HfWCSi [R3m] by PET-OMAD-S (machine-learned potential) → enthalpy of formation -0.38 eV per atom
AlAg2Co2Sb [P3m1], using the Co2Ag2AlAs cell parameters by GGA-PBE → calculated electronic band gap 0.00 eV
Pb2ScSbO6 [P4/mmm], at 8 GPa by GGA-PBE → a 5.687 angstrom, lattice constant c 4.051 angstrom, D_calc 8.580 g/cm3, mean nearest-neighbour (NN) spacing 2.149 angstrom, minimum first-shell coordination distance d_min of Sb 1.946 angstrom, longest Sb–X distance (X = first-shell neighbor) 2.026 angstrom
ordered Mg0.5Cd0.5Sn0.5Ge0.5O3 [R3] by TPSS → calculated electronic band gap 2.16 eV
Fe3Dy4C5 [C2/m] by GGA-PBE → enthalpy of formation -0.24 eV per atom
1H-CaAlSi [P-6m2], +0.5% biaxial strain in the (0001) plane by PW91 → DOS near E_F (about ±0.2 eV) 0.349 states/eV per atom, average electron speed at the Fermi level 6.481 10⁵ m/s
K2PbClF6 [Fm-3m], at 1 GPa by GGA-PBEsol → volume per atom 20.0 A^3/atom
NaBiO3 [R3c], started as R3c by DFT-LDA → enthalpy of formation -1.19 eV per atom